{"formula": "TiO2", "sg": "P42/nmc", "case": "(113) surface", "xc": "r2SCAN", "remark": "perhaps lowered by a distortion", "specific surface energy [J m⁻²]": 0.88, "lab value": "TiO2 (rutile, P42/mnm): mean surface energy = 2.2 J/m² (surface enthalpy)"}
{"formula": "hexagonal NiSe", "case": "(20-21) surface plane", "xc": "r2SCAN", "specific surface energy [J m⁻²]": 0.75}